First-principles data

[rev-vdW-DF2] Hf2Si (space group R-3m), on the lattice of Ti2Si (remark: without LO-TO splitting): highest zone-center phonon = 458 cm⁻¹
[r2SCAN meta-GGA] monoclinic WTa2C3 (space group C2/m), at 15 GPa: volume = 10.4 Å³ per atom
[SevenNet-0 (machine-learned potential)] rhombohedral OsNbLi2O6 (space group R3): shear modulus (Hill average) = 64.73 GPa, Young's modulus (Hill average) = 163.5 GPa, elastic constant C11 = 187.4 GPa, elastic constant C12 = 55.38 GPa, elastic constant C13 = 88.73 GPa, elastic constant C33 = 202.3 GPa
[PET-OMAD-S (machine-learned potential)] hcp Ag (space group P63/mmc), -3.6% biaxial strain in the (0001) plane (remark: without LO-TO splitting): highest zone-center phonon = 173 cm⁻¹
[DFT-LDA] tetragonal NiW (space group P4/mmm): density of states within about 0.2 eV of the Fermi level = 0.864 states/eV per atom, mean Fermi velocity = 4.366 10⁵ m/s
[r²SCAN+rVV10] monoclinic Sn3TaSe8 (space group P2/m): density of states within about 0.4 eV of the Fermi level = 0.178 states/eV per atom
[DFT (PBE)] stage-1 RbC8, at 4 GPa: volume = 12.7 Å³ per atom
[DFT (PBEsol)] orthorhombic Cu2CsCl3 (space group Cmcm): formation energy = -1.00 eV per atom
[TPSS] orthorhombic Sn2CuAu (space group Pnnm): density of states within about 0.2 eV of the Fermi level = 0.322 states/eV per atom
[AM05] Zr6TiTe2 (space group P-62m): density of states within about 0.2 eV of the Fermi level = 0.805 states/eV per atom
[HSE06 hybrid DFT] ilmenite FeTiO3: magnetic moment = 0.80 μB per atom
[PET-OMAD-S (machine-learned potential)] rhombohedral Nb2WV2C5 (space group R-3m): bulk modulus = 299 GPa
[DFT (PBE)] Ir4GeSi3 (space group Pm): volume = 14.8 Å³ per atom
[vdW-DF-C09] orthorhombic WTiO5 (space group Amm2), +1.2% biaxial strain in the (001) plane: calculated band gap = 0.00 eV
[PET-OMAD-S (machine-learned potential)] In2Al2AsSb3 (space group R3m) (remark: without LO-TO splitting): highest zone-center phonon = 338 cm⁻¹
[HSE06 hybrid DFT] ZrSSe, sheet: calculated band gap = 1.29 eV